| formula | system | functional | remark | result |
|---|---|---|---|---|
| amorphous In-Zn oxide (In:Zn = 5:1) | O atom (bonded to 3 In; 3.05 Å from the defect) at an O vacancy holding two H (charge +2; as one H on metal and a hydroxyl; the missing O was bonded to 3 In; nearest metals In at 2.1 Å, In at 2.1 Å, In at 2.3 Å, In at 3.4 Å and In at 3.6 Å) | HSE06 on r2SCAN geometries | such values missed their lab check; a learned potential made the glass; includes a lasting rearrangement of the glass | ¹⁷O C_Q 5.44 MHz |
| low-density a-InGaZnO₄ (ρ = 5.24 g/cm³) | O atom (bonded to 3 Zn; 2.98 Å from the defect) at an O vacancy (charge 0; the missing O was bonded to 1 In, 1 Ga and 1 Zn; nearest metals Ga at 1.5 Å, Zn at 1.7 Å, In at 2.3 Å, Zn at 3.0 Å and Zn at 3.2 Å) | LAK on r2SCAN geometries | such values missed their lab check; a learned potential made the glass; the structure isn't a minimum in HSE06; the sign means little, as η is near 1 | ¹⁷O C_Q 2.87 MHz |
| amorphous In-Ga-Zn-O (In:Ga:Zn = 3:1:2) | O atom (bonded to 1 In, 1 Ga and 1 Zn; 3.91 Å from the defect) at interstitial H (charge -1; as H on metal; nearest metals In at 1.8 Å, Zn at 1.8 Å, In at 2.8 Å, Zn at 2.8 Å and Zn at 3.0 Å) | HSE06 on r2SCAN geometries | such values missed their lab check; a learned potential made the glass; usually not the lowest form at this charge; includes a lasting rearrangement of the glass | ¹⁷O C_Q 4.54 MHz |
| amorphous In-Ga-Zn-O (In:Ga:Zn = 1:3:2) | O atom (bonded to 1 Ga and 2 Zn at 1.79 to 1.92 Å), quenched sample no. 3, free of defects | HSE06 on r2SCAN geometries | such values missed their lab check; a learned potential made the glass | ¹⁷O C_Q 4.85 MHz |
| amorphous In-Ga-Zn oxide (In:Ga:Zn = 1:2:1) | O atom (bonded to 2 Ga and 1 Zn at 1.82 to 2.02 Å), defect-free, quenched sample 3 | r²SCAN | such values missed their lab check; a learned potential made the glass | ¹⁷O C_Q 4.85 MHz; ηQ 0.89 |
| amorphous In-Ga-Zn-O (In:Ga:Zn = 4:1:1) | O atom (bonded to 4 In at 2.14 to 2.47 Å), quenched sample no. 1, free of defects | LAK on r2SCAN geometries | such values missed their lab check; a learned potential made the glass | ¹⁷O C_Q 2.08 MHz |
| amorphous ternary oxide containing indium and zinc in a mole ratio of 1 to 2 | O atom (bonded to 2 In and 2 Zn; 3.67 Å from the defect) at interstitial H (charge +1; as a hydroxyl; nearest metals Zn at 2.3 Å, In at 2.6 Å, In at 2.8 Å, In at 2.9 Å and Zn at 3.2 Å) | LAK on r2SCAN geometries | such values missed their lab check; a learned potential made the glass | ¹⁷O C_Q -1.26 MHz |
| amorphous In-Ga-Zn-O (In:Ga:Zn = 2:2:1) | O atom (bonded to 1 In, 2 Ga and 1 Zn at 1.85 to 2.45 Å), quenched sample no. 3, free of defects | r²SCAN | such values missed their lab check; a learned potential made the glass; the sign means little, as η is near 1 | ¹⁷O C_Q -2.84 MHz; ηQ 0.92 |
| amorphous In-Ga-Zn-O (In:Ga:Zn = 1:1:2) | O atom (bonded to 3 In and 1 Zn at 1.94 to 2.34 Å), quenched sample no. 1, free of defects | r2SCAN with semicore states | such values missed their lab check; a learned potential made the glass | ¹⁷O C_Q -2.80 MHz |
| amorphous ternary oxide containing gallium and zinc in a mole ratio of 1 to 5 | O atom (bonded to 1 Ga and 2 Zn at 1.83 to 1.98 Å) (the lower in coupling of 2 such), quenched sample no. 2, free of defects | r2SCAN with semicore states | such values missed their lab check; a learned potential made the glass | ¹⁷O C_Q -4.41 MHz |
| amorphous In-Ga-Zn-O (In:Ga:Zn = 4:2:3) | O atom (bonded to 2 In and 2 Zn; 3.84 Å from the defect) at an O vacancy holding one H (charge -1; as H on metal; the missing O was bonded to 2 In and 1 Zn; nearest metals In at 1.7 Å, In at 2.1 Å, Zn at 2.1 Å, In at 3.4 Å and In at 3.5 Å) | r²SCAN | such values missed their lab check; a learned potential made the glass; metals trap two of the electrons, and in HSE06 such forms are almost never as stable as charge +1 | ¹⁷O C_Q 1.82 MHz; ηQ 0.47 |
| amorphous In-Ga-Zn oxide (In:Ga:Zn = 1:3:6) | O atom (of a hydroxyl; neighbours Ga at 1.85 Å (which has 5 O), Ga at 2.04 Å (5 O); H at 0.982 Å; 0.98 Å from the defect) at interstitial H (charge +1; as a hydroxyl; nearest metals Zn at 2.4 Å, Ga at 2.4 Å, Ga at 2.5 Å, Ga at 2.5 Å and Zn at 2.6 Å) | HSE06 on r2SCAN geometries | such values missed their lab check; a learned potential made the glass; includes a lasting rearrangement of the glass | ¹⁷O C_Q 6.77 MHz; ηQ 0.58 |
| amorphous In-Ga-Zn-O (In:Ga:Zn = 2:1:1) | O atom (bonded to 3 In at 2.07 to 2.17 Å), quenched sample no. 2, free of defects | HSE06 on r2SCAN geometries | such values missed their lab check; a learned potential made the glass | ¹⁷O C_Q 4.35 MHz |